First-principles data

crystal & system & method & net spin moment inside the atomic spheres of the TiO$_{2}$ at 8.41 fs [μ_B] & net spin moment inside the atomic spheres of the TiO$_{2}$ at 17.26 fs [μ_B] & net spin moment inside the atomic spheres of the TiO$_{2}$ at 28.59 fs [μ_B] & net spin moment inside the atomic spheres of the TiO$_{2}$ at 40.54 fs [μ_B] & net spin moment inside the atomic spheres of the TiO$_{2}$ at 56.41 fs [μ_B] & net spin moment inside the atomic spheres of the TiO$_{2}$ at 73.26 fs [μ_B] \\
\hline
(100)-oriented TiN with 5.6 × 10¹⁴ oxygen atoms/cm² added to its bare surface & recoil ejection of TiO2 from the surface, Ti at z$_{top}$ − 1.04 Å (z$_{top}$ = highest atom), TiO$_{2}$ kicked as one unit along the outward normal with its shared ligands, bonded to the surface via 2 Ti-N and 2 O-Ti, A = 0.71 nm², T = 0 K, 16.89 eV recoil, single trajectory & r²SCAN molecular dynamics & 0.00 & 0.00 & 0.00 & 0.00 & 0.53 & 0.58 \\